Simulation summary

## Ge2 Mo1 Ti3 (P2/m, #10)
PBEsol results
density of states within about 0.4 eV of the Fermi level: 0.687 states/eV per atom

## B1 Fe6 Ge1 Si1 (P$\bar{6}$, #174)
r2SCAN results
density of states within about 0.4 eV of the Fermi level: 0.419 states/eV per atom
spin polarisation near the Fermi level: -60.42 %
highest zone-centre vibration of the computed cell: 592.5 cm⁻¹
largest spin moment on one atom: 2.512 μB
energy of mixing from Fe6BGe2 and Fe6BSi2 in the P-62m structure: -2.155 meV/atom

## Ca1 Mg2 Pd2 (I4/mmm, #139)
N12 results
density of states within about 0.4 eV of the Fermi level: 0.382 states/eV per atom

## As1 Sb3 Se2 Y6 (C2, #5)
HSE12s results
density of states within about 0.4 eV of the Fermi level: 0.271 states/eV per atom
energy of mixing from Y3Sb2Se and Y3As2Se in the Immm structure: 10.23 meV/atom

## In2 Sr1 (Imma, #74)
r2SCAN results
density of states within about 0.4 eV of the Fermi level: 0.348 states/eV per atom
resistivity times mean free path, ρλ (mean over directions): 34.22 10⁻¹⁶ Ω m²

## ordered CoPt$_{4}$Zn$_{0.5}$Cd$_{0.5}$ (I4/mmm, #139)
PBEsol results
density of states within about 0.4 eV of the Fermi level: 0.835 states/eV per atom
spin polarisation near the Fermi level: -26.15 %
shear modulus (Hill average): 87.49 GPa
Young's modulus (Hill average): 233.9 GPa
highest zone-centre vibration of the computed cell: 249.7 cm⁻¹
largest spin moment on one atom: 1.997 μB

## ordered Ba$_{0.5}$Sr$_{0.5}$Mg$_{2}$Ag$_{3}$ (P6/mmm, #191)
mBEEF results
density of states within about 0.4 eV of the Fermi level: 0.455 states/eV per atom

## Ta$_{3}$AlC$_{2}$ MAX phase, at 16 gigapascals
LDA results
density of states within about 0.4 eV of the Fermi level: 0.163 states/eV per atom

## ordered Ta$_{0.5}$Nb$_{0.5}$Co$_{5}$ (C2/m, #12)
LDA results
density of states within about 0.4 eV of the Fermi level: 1.267 states/eV per atom
spin polarisation near the Fermi level: -26.86 %
largest spin moment on one atom: 1.195 μB

## ordered CaHf$_{0.5}$Zr$_{0.5}$Sb$_{1.5}$P$_{0.5}$ (Pm, #6)
PBEsol results
density of states within about 0.4 eV of the Fermi level: 0.291 states/eV per atom
shear modulus (Hill average): 34.64 GPa
Young's modulus (Hill average): 88.32 GPa
highest zone-centre vibration of the computed cell: 257.8 cm⁻¹
energy of mixing from Ca2HfZrSb4 and Ca2HfZrP4 in the P2/m structure: 30.00 meV/atom
Poisson's ratio (Hill average): 0.275

## C3 Ge1 Si3 Sn5 (Cm, #8)
vdW-DF3-opt1 results
density of states within about 0.4 eV of the Fermi level: 0.120 states/eV per atom

## Hf3SnSe8 (P-3m1)
HLE17 results
density of states within about 0.4 eV of the Fermi level: 0.206 states/eV per atom

## LiRh6Si4 (P-6m2)
SOGGA results
density of states within about 0.4 eV of the Fermi level: 0.431 states/eV per atom

## L10 MnPd (P4/mmm, #123), +2% [001] uniaxial strain
r2SCAN+SOC results
density of states within about 0.4 eV of the Fermi level: 0.337 states/eV per atom
largest spin moment on one atom: 4.130 μB
largest orbital moment on one atom, in size: 0.005 μB
lab value: unstrained MnPd (CuAuI type, P4/mmm): ordered moment 4.4 μB (for Mn, 298 K, neutron diffraction)

## Fe1 Mg1 N1 Ni2 (P4/mmm, #123)
HSE06 results
density of states within about 0.4 eV of the Fermi level: 0.272 states/eV per atom
spin polarisation near the Fermi level: -8.85 %
largest spin moment on one atom: 2.763 μB

## CrFe5Pd4 (Cmmm)
PBEsol results
remark: doubtful
density of states within about 0.4 eV of the Fermi level: 0.969 states/eV per atom
spin polarisation near the Fermi level: -31.60 %
shear modulus (Hill average): 67.17 GPa
Young's modulus (Hill average): 180.4 GPa
highest zone-centre vibration of the computed cell: 293.4 cm⁻¹
largest spin moment on one atom: 2.453 μB